DFT results

baddeleyite-type HfO2, O monovacancy next to a S substitutional on O, charge +1, spin 1/2, on the O site with 3 Hf at a mean 2.08 Å and the O site with 3 Hf at a mean 2.08 Å, about C1 symmetry, nucleus: Hf with 6 O at 2.03 to 2.28 Å and 1 S at 2.50 Å, 5.95 Å from the atom with the most spin; DD-PBE0 on HSE06 geometries (remark: hardly checked against measurements for such a metal; the orbital term is left out, and may be large; the isotropic part lacks core polarization); isotropic hyperfine coupling constant of ¹⁷⁷Hf 45.6 MHz; ¹⁷⁷Hf anisotropic hyperfine parameter b (A∥ = a + 2b) 2.59 MHz